DFT results

Calculations on wz-AlN with a cation-site La concentration of 16.7% ((0001) film, in-plane biaxial strain -3%, a single quasi-random Al40La8N48 configuration) with r²SCAN+rVV10 yield an effective coordination number of Al of 3.9, a mean bond length of Al of 1.890 Å, an effective coordination number of La of 4.0, a mean bond length of La of 2.312 Å, an effective coordination number of N of 3.5 and a mean bond length of N of 1.898 Å.
With r²SCAN+rVV10, we obtain for charge-compensated Al-doped HfO2, space group Pbcn (No. 60), 6.25% cation-site doping, 1.56% of O sites vacant (lattice-matched to the polar phase's (001) plane under -3% biaxial strain, own minimum-energy orientation, cation disorder from a single Hf30Al2O63 SQS) an effective coordination number of Al of 5.3, a mean bond length of Al of 1.892 Å, an effective coordination number of Hf of 5.7, a mean bond length of Hf of 2.065 Å, an effective coordination number of O of 2.9 and a mean bond length of O of 2.052 Å.
Calculations on Be/Si co-doped rocksalt AlN with 12.5% Be and 12.5% Si on the cation sites (0 GPa, Al36Be6Si6N48 quasirandom supercell, single configuration) with r²SCAN+rVV10 yield an effective coordination number of Al of 5.9, a mean bond length of Al of 2.002 Å, an effective coordination number of Si of 5.9, a mean bond length of Si of 1.919 Å, an effective coordination number of Be of 3.9 and a mean bond length of Be of 1.859 Å.
Calculations on wurtzite AlN with 8.33% Zn and 8.33% Hf on the cation sublattice ((0001) film, in-plane biaxial strain -2%, a single quasi-random Al40Zn4Hf4N48 configuration) with r²SCAN+rVV10 yield an effective coordination number of Al of 4.0, a mean bond length of Al of 1.876 Å, an effective coordination number of Zn of 4.0, a mean bond length of Zn of 2.013 Å, an effective coordination number of Hf of 4.0 and a mean bond length of Hf of 2.020 Å.
With r²SCAN+rVV10, we obtain for Pca2_1 Hf0.5Zr0.5O2:(Al,Ce) with 12.5% Al and 6.25% Ce on the cation sublattice and 3.12% charge-compensating V_O on the O sublattice (0 GPa, Hf13Zr13Al4Ce2O62 quasirandom supercell, single configuration) an effective coordination number of Al of 5.2, a mean bond length of Al of 1.914 Å, an effective coordination number of Hf of 6.4, a mean bond length of Hf of 2.117 Å, an effective coordination number of Zr of 6.4 and a mean bond length of Zr of 2.131 Å.
With r²SCAN+rVV10, we obtain for wurtzite Al0.75Sc0.25N with B on 8.33% of the cation sites ((0001) film at +3% biaxial strain, one quasi-random Al32Sc12B4N48 cell) an effective coordination number of Al of 3.9, a mean bond length of Al of 1.917 Å, an effective coordination number of B of 2.9, a mean bond length of B of 1.513 Å, an effective coordination number of Sc of 4.1 and a mean bond length of Sc of 2.107 Å.
With r²SCAN+rVV10, we obtain for wurtzite Al0.67Sc0.33N with substitutional Mg on 18.8% of cations, charge-compensated by N vacancies on 6.25% of the N sublattice (0 GPa, Al23Sc16Mg9N45 quasirandom supercell, single configuration) an effective coordination number of Al of 3.8, a mean bond length of Al of 1.895 Å, an effective coordination number of Sc of 4.1, a mean bond length of Sc of 2.097 Å, an effective coordination number of Mg of 3.4 and a mean bond length of Mg of 2.060 Å.
With r²SCAN+rVV10, we obtain for wurtzite Al0.75Sc0.25N in which Be replaces 2.08% of the cations and O replaces 2.08% of the anions (0 GPa, Al35Sc12BeN47O quasirandom supercell, single configuration) an effective coordination number of Al of 4.0, a mean bond length of Al of 1.899 Å, an effective coordination number of Sc of 4.0, a mean bond length of Sc of 2.071 Å, an effective coordination number of Be of 3.0 and a mean bond length of Be of 1.703 Å.
With r²SCAN+rVV10, we obtain for wz-AlN with a cation-site Gd concentration of 16.7% (0 GPa, Al40Gd8N48 quasirandom supercell, single configuration) an effective coordination number of Al of 4.0, a mean bond length of Al of 1.909 Å, an effective coordination number of Gd of 4.0, a mean bond length of Gd of 2.238 Å, an effective coordination number of N of 3.6 and a mean bond length of N of 1.924 Å.
With r²SCAN+rVV10, we obtain for wz-Al0.67Sc0.33N with a cation-site Ga concentration of 8.33% ((0001) film, in-plane biaxial strain -1%, a single quasi-random Al28Sc16Ga4N48 configuration) an effective coordination number of Al of 4.0, a mean bond length of Al of 1.900 Å, an effective coordination number of Sc of 4.0, a mean bond length of Sc of 2.066 Å, an effective coordination number of Ga of 4.0 and a mean bond length of Ga of 1.952 Å.
With r²SCAN+rVV10, we obtain for oxygen-deficient antipolar Pbca ZrO2 with cation fractions of 6.25% Al and 6.25% Sc compensated by vacancies at 3.12% of the oxygen positions (0 GPa, Zr28Al2Sc2O62 quasirandom supercell, single configuration) an effective coordination number of Al of 5.5, a mean bond length of Al of 1.934 Å, an effective coordination number of Zr of 6.6, a mean bond length of Zr of 2.138 Å, an effective coordination number of Sc of 6.0 and a mean bond length of Sc of 2.142 Å.
With r²SCAN+rVV10, we obtain for Ca-Ta codoped zincblende AlN with 25% and 12.5% of the cations replaced, respectively (0 GPa, Al30Ca12Ta6N48 quasirandom supercell, single configuration) an effective coordination number of Al of 3.8, a mean bond length of Al of 1.905 Å, an effective coordination number of Ta of 3.9, a mean bond length of Ta of 1.955 Å, an effective coordination number of Ca of 3.9 and a mean bond length of Ca of 2.305 Å.
Calculations on Al0.67Sc0.33N in the flat-layer P6_3/mmc-type hexagonal structure (planarity imposed), cation sites 6.25% occupied by Si and 2.08% vacant for charge neutrality (0 GPa, Al28Sc16Si3N48 quasirandom supercell, single configuration) with r²SCAN+rVV10 yield an effective coordination number of Al of 4.4, a mean bond length of Al of 1.968 Å, an effective coordination number of Sc of 4.8, a mean bond length of Sc of 2.103 Å, an effective coordination number of Si of 3.7 and a mean bond length of Si of 1.799 Å.
Calculations on wurtzite Al0.75Sc0.25N with Ca on 4.17% of the cation sites and Si on 4.17% of the cation sites (stress-free, one quasi-random Al32Sc12Si2Ca2N48 cell) with r²SCAN+rVV10 yield an effective coordination number of Al of 3.9, a mean bond length of Al of 1.902 Å, an effective coordination number of Si of 3.9, a mean bond length of Si of 1.778 Å, an effective coordination number of Sc of 4.0 and a mean bond length of Sc of 2.078 Å.
Calculations on w-AlN with 8.33% As on the anion sublattice (fully relaxed Al48N44As4 supercell) with r²SCAN+rVV10 yield an effective coordination number of Al of 3.7, a mean bond length of Al of 1.911 Å, an effective coordination number of N of 4.0, a mean bond length of N of 1.906 Å, an effective coordination number of As of 4.4 and a mean bond length of As of 2.328 Å.
With r²SCAN+rVV10, we obtain for zinc-blende-type Al0.75Sc0.25N alloyed with Gd at a cation fraction of 4.17% (0 GPa, Al34Sc12Gd2N48 quasirandom supercell, single configuration) an effective coordination number of Al of 4.0, a mean bond length of Al of 1.912 Å, an effective coordination number of Sc of 4.0, a mean bond length of Sc of 2.071 Å, an effective coordination number of Gd of 4.0 and a mean bond length of Gd of 2.220 Å.
Calculations on germanium-doped zinc blende AlN, 18.8% of cation sites, with vacancy compensation on 6.25% of cation sites (0 GPa, Al36Ge9N48 quasirandom supercell, single configuration) with r²SCAN+rVV10 yield an effective coordination number of Al of 3.9, a mean bond length of Al of 1.885 Å, an effective coordination number of Ge of 3.8, a mean bond length of Ge of 1.859 Å, an effective coordination number of N of 3.7 and a mean bond length of N of 1.880 Å.
With r²SCAN+rVV10, we obtain for wurtzite AlN with 8.33% Zn and 8.33% Si on the cation sublattice ((0001) film, in-plane biaxial strain +2%, a single quasi-random Al40Zn4Si4N48 configuration) an effective coordination number of Al of 3.9, a mean bond length of Al of 1.902 Å, an effective coordination number of Zn of 4.0, a mean bond length of Zn of 2.034 Å, an effective coordination number of Si of 3.9 and a mean bond length of Si of 1.792 Å.
Calculations on wurtzite Al0.75Sc0.25N in which Si replaces 4.17% of the cations and C replaces 4.17% of the anions (0 GPa, Al34Sc12Si2C2N46 quasirandom supercell, single configuration) with r²SCAN+rVV10 yield an effective coordination number of Al of 4.0, a mean bond length of Al of 1.905 Å, an effective coordination number of Sc of 4.0, a mean bond length of Sc of 2.075 Å, an effective coordination number of Si of 4.0 and a mean bond length of Si of 1.816 Å.
With r²SCAN+rVV10, we obtain for layered hexagonal (held flat) Al0.67Sc0.33N with Lu on 4.17% of the cation sites (stress-free, one quasi-random Al30Sc16Lu2N48 cell) an effective coordination number of Al of 4.5, a mean bond length of Al of 1.980 Å, an effective coordination number of Sc of 4.8, a mean bond length of Sc of 2.116 Å, an effective coordination number of Lu of 4.9 and a mean bond length of Lu of 2.176 Å.
With r²SCAN+rVV10, we obtain for wurtzite Al0.67Sc0.33N with Be on 4.17% of the cation sites and O on 4.17% of the anion sites (stress-free, one quasi-random Al30Sc16Be2N46O2 cell) an effective coordination number of Al of 4.0, a mean bond length of Al of 1.902 Å, an effective coordination number of Sc of 4.0, a mean bond length of Sc of 2.072 Å, an effective coordination number of Be of 2.9 and a mean bond length of Be of 1.720 Å.
Calculations on monoclinic (P21/c) ZrO2 with Al on 6.25% of the cation sites, Si on 3.12% of the cation sites and compensating vacancies on 1.56% of the O sites (stress-free, one quasi-random Zr29Al2SiO63 cell) with r²SCAN+rVV10 (remark: the monoclinic phase is strongly distorted) yield an effective coordination number of Al of 5.2, a mean bond length of Al of 1.929 Å, an effective coordination number of Zr of 6.3, a mean bond length of Zr of 2.124 Å, an effective coordination number of Si of 4.0 and a mean bond length of Si of 1.658 Å.
Calculations on layered hexagonal AlN alloyed with B (4.17% of the cation sublattice), flat layers imposed (epitaxial constraint: wurtzite-phase (0001), biaxial strain -1%, single quasirandom configuration, Al46B2N48) with r²SCAN+rVV10 yield an effective coordination number of Al of 3.3, a mean bond length of Al of 1.795 Å, an effective coordination number of B of 3.0, a mean bond length of B of 1.479 Å, an effective coordination number of N of 3.2 and a mean bond length of N of 1.763 Å.
Calculations on Zn-Si codoped zincblende AlN with 8.33% and 8.33% of the cations replaced, respectively (0 GPa, Al40Zn4Si4N48 quasirandom supercell, single configuration) with r²SCAN+rVV10 yield an effective coordination number of Al of 4.0, a mean bond length of Al of 1.886 Å, an effective coordination number of Si of 3.9, a mean bond length of Si of 1.771 Å, an effective coordination number of Zn of 4.0 and a mean bond length of Zn of 2.011 Å.